Computed values

adsorbed Mo(HCl)NCl on β-phase Mo₂N(001) with a mixed Mo–N termination by rev-vdW-DF2 => shortest Mo(adsorbate)–Mo(surface) bond length 2.62 Å, closest Cl(ads)–Mo(surf) contact 2.53 Å, closest N(ads)–Mo(surf) contact 1.97 Å, largest Mo-Cl bond length inside the adsorbate 2.78 Å, chlorine–hydrogen bond length in the adsorbate 1.30 Å, molybdenum–nitrogen bond length in the adsorbate 1.79 Å
N-precovered Mo(110) (10.7 N per nm²) with adsorbed MoI, 1.12 nm² of surface per periodic cell by rev-vdW-DF2 (remark: the layer rearranges into a lower form than its reference) => shortest Mo(adsorbate)–Mo(surface) bond length 2.72 Å, molybdenum–iodine bond length in the adsorbate 2.62 Å